Relaxed structures from a DFT study of interstitial H in amorphous In-Ga-Zn oxide (In:Ga:Zn = 1:3:2)

They can include metastable forms and reference structures, such as a clean host or a free molecule. Learned potentials proposed many of the starting structures, and made any amorphous part.

A periodic cell (Ga36HIn12O96Zn24, charge +1), relaxed in HSE06:
169
Lattice="12.8947 0 0 0 12.8947 0 0 0 12.8947" pbc="T T T"
O 11.651 0.175 0.112
O 6.638 10.041 0.107
O 9.368 10.689 0.092
Ga 10.653 4.465 0.225
O 9.682 2.89 0.275
O 11.198 8.406 0.279
O 6.301 6.901 0.455
O 6.345 12.715 0.541
O 3.286 7.416 0.571
Zn 3.49 3.195 0.724
O 7.058 2.917 0.773
Ga 0.725 4.942 0.829
O 12.232 3.745 0.927
In 5.121 8.541 0.964
O 4.12 10.383 1.083
Zn 2.297 11.177 1.147
O 0.892 9.718 1.193
Ga 7.665 11.439 1.29
Ga 6.197 1.382 1.435
In 6.748 4.99 1.387
O 8.972 0.03 1.517
O 10.303 5.728 1.518
O 0.32 6.606 1.517
Ga 10.07 9.625 1.518
O 2.252 4.401 1.642
Ga 11.495 7.117 1.663
Zn 1.821 7.949 1.674
Ga 10.76 12.564 1.666
O 0.88 1.552 1.905
O 4.531 2.01 2
Zn 8.888 1.969 2.05
O 11.289 10.878 2.119
O 8.422 9.852 2.328
O 5.135 4.666 2.734
In 12.196 2.577 2.833
Zn 4.627 11.391 2.785
O 2.882 12.237 2.779
O 10.966 8.373 2.873
O 6.502 11.417 2.943
Zn 2.44 1.2 2.954
O 7.177 1.523 3.024
O 7.935 5.409 3.019
O 4.946 7.861 2.986
O 11.238 0.647 3.151
Ga 9.704 5.019 3.172
In 12.715 9.823 3.232
O 10.046 3.18 3.284
Ga 1.951 4.364 3.439
O 1.468 8.561 3.531
Ga 4.718 3.03 3.562
Ga 4.535 6.186 3.583
O 0.148 4.337 3.694
O 2.883 2.89 3.99
O 2.74 5.941 3.953
Ga 7.67 10.345 3.958
O 0.647 11.572 4.069
O 10.81 5.94 4.314
Ga 12.415 0.067 4.453
Ga 7.351 0.459 4.482
O 8.551 11.944 4.467
Zn 4.564 8.875 4.573
O 4.013 10.71 4.629
O 0.158 1.732 4.671
Zn 7.252 5.724 4.812
Ga 1.853 7.36 4.831
Ga 2.397 11.631 4.766
In 10.472 7.906 4.989
O 5.49 2.492 5.081
O 11.619 9.704 5.126
O 5.375 5.985 5.228
O 8.961 9.454 5.187
Zn 9.517 2.89 5.343
Ga 12.281 5.045 5.257
O 6.41 9.503 5.395
O 2.705 0.42 5.497
O 8.29 4.376 5.749
O 0.442 6.612 5.68
In 10.012 11.187 5.659
O 6.084 12.673 5.74
O 8.16 1.521 5.836
O 8.354 7.005 5.758
O 3.378 7.88 5.79
O 11.707 12.286 6.059
In 1.426 2.152 6.198
Zn 6.899 3.156 6.229
O 10.892 4.039 6.2
Zn 5.244 10.976 6.173
Ga 7.738 8.581 6.335
In 4.43 1.189 6.35
O 1.753 10.65 6.375
Zn 12.78 10.448 6.451
O 0.484 4.089 6.586
Ga 4.356 6.561 6.67
Zn 9.532 5.607 6.771
O 10.828 7.181 6.929
O 3.175 2.684 7.056
Zn 1.155 5.75 7.381
In 7.353 0.192 7.471
O 3.114 5.549 7.537
O 9.198 11.825 7.491
Ga 11.839 3.219 7.621
Zn 11.311 0.304 7.745
O 0.039 1.669 7.717
O 4.27 10.893 7.842
Ga 2.554 10.28 7.937
O 10.374 1.97 8.041
O 6.388 3.784 7.962
O 5.589 6.941 7.991
O 5.443 1.046 8.102
O 8.312 8.891 8.079
O 12.381 9.608 8.194
Ga 11.901 7.786 8.269
Ga 3.187 3.926 8.353
Zn 6.899 5.495 8.48
O 6.802 11.317 8.643
O 8.773 5.937 8.745
O 2.875 8.606 8.734
Ga 8.495 10.655 8.726
O 0.439 6.788 8.795
O 7.733 1.381 9.077
O 11.719 4.342 9.058
Ga 6.153 2.393 9.163
Ga 8.996 7.694 9.343
H 3.513 8.948 9.393
Ga 5.254 10.732 9.415
O 11.995 12.379 9.379
O 1.766 3.664 9.474
O 1.737 10.876 9.539
Zn 0.346 1.072 9.569
Ga 9.391 1.834 9.561
Ga 12.778 10.744 9.601
O 4.373 3.362 9.701
Ga 4.92 7.322 9.691
O 10.763 7.703 9.744
O 2.198 0.687 9.847
Zn 10.09 4.925 9.868
Zn 1.699 7.571 10.014
O 5.221 9.04 10.131
O 9.184 10.473 10.342
O 6.085 5.931 10.454
O 3.405 6.662 10.531
Zn 2.819 2.345 10.559
O 9.252 3.36 10.582
In 0.176 4.235 10.611
Ga 2.62 12.073 10.734
O 4.418 11.638 10.816
O 9.802 0.697 10.931
O 6.52 3.006 10.968
Ga 5.249 4.318 11.019
O 8.179 7.87 10.998
O 12.686 2.183 11.225
O 12.158 10.529 11.329
Zn 11.639 7.245 11.392
In 10.468 11.75 11.447
O 0.519 8.045 11.477
O 11.261 5.32 11.593
Ga 7.246 6.577 11.82
Zn 8.108 9.675 11.791
Ga 8.063 3.268 12.036
O 1.401 5.243 12.035
Zn 10.92 1.777 12.062
Ga 3.101 6.059 12.255
O 2.626 2.082 12.396
O 1.817 12.096 12.396
O 4.368 4.684 12.549
O 8.054 5.094 12.524
Ga 12.821 9.377 12.573
Zn 5.206 11.37 12.567
In 0.863 1.054 12.808
